First-principles data

h-BN (P63/mmc), -4.5% biaxial strain in the (0001) plane
functional: rev-vdW-DF2
me*: 0.53 mₑ

TiSiC₂ (P3m1), (0001) biaxial strain, ε = +1.2%
functional: LDA
remark: doubtful
me*: 0.28 mₑ

Mg2STe (R3m)
functional: PBE+D3
me*: 0.24 mₑ

LaTi2TaO8 (I-4m2)
functional: rSCAN
me*: 1.14 mₑ

Sc2InGaO6 (P-3m1)
functional: WC
me*: 0.29 mₑ

AlFeBi₂O₆ (R3), (0001) biaxial strain, ε = -0.75%
functional: LDA
me*: 4.48 mₑ

ordered CuIn₀.₅Al₀.₅O₂ (P3̄m1), (0001) biaxial strain, ε = +0.8%
functional: PBEsol
me*: 0.53 mₑ

BiNaO₃ (R3c)
functional: LDA
me*: 0.58 mₑ

ordered Zn₃Ga₀.₅Al₁.₅O₆ (Cm), +2% equibiaxial strain in (001), other strain components zero
functional: r2SCAN
me*: 0.27 mₑ

MgCd2Zn2Te5 (Imm2)
functional: LDA
me*: 0.09 mₑ

ordered Mg₀.₅Zn₀.₅SnO₂ (P4/nmm)
functional: r²SCAN+D3(BJ)
me*: 0.41 mₑ

dolomite-type CaB₂SnO₆, 12 GPa
functional: PBE
me*: 0.75 mₑ